Simulation summary

orthorhombic Ti2Mn2Ir2GaSi (space group C222), spins up-up-down / PBEsol / cell volume per atom 13 A^3/atom
tetragonal lanthanum bismuthide (space group P4/mmm) / PBEsol / cell volume per atom 31 A^3/atom
trigonal NiPb4 (space group P3_121) / PBEsol / cell volume per atom 25 A^3/atom
Ga5N2AsSb2 (space group I-4m2) / r²SCAN / cell volume per atom 20 A^3/atom
tetragonal ordered GeS0.25Se0.25Te0.5 (space group P4/mmm) / r²SCAN / cell volume per atom 24 A^3/atom
MgSn4Se5 (space group R-3m) / PBEsol / cell volume per atom 25 A^3/atom
V6RhGa (space group Pm-3), -2.25% biaxial strain in the (110) plane / PBEsol / cell volume per atom 13 A^3/atom
Pt2Si3 (space group P63/mmc) / SevenNet-l3i5 (machine-learned potential) / cell volume per atom 16 A^3/atom
tetragonal Ba3Bi2C7 (space group I4/mmm) / MACE-MPA-0 (machine-learned potential) / cell volume per atom 21 A^3/atom
tetragonal bismuth oxytelluride (space group I4/mmm) / N12 / cell volume per atom 20 A^3/atom
Mg2LaAu2Ga2 (space group R-3m) / PBEsol / cell volume per atom 21 A^3/atom
orthorhombic ordered Ca4Mg2.5Zn0.5 (space group Cmmm), at 4 GPa / PBEsol / cell volume per atom 27 A^3/atom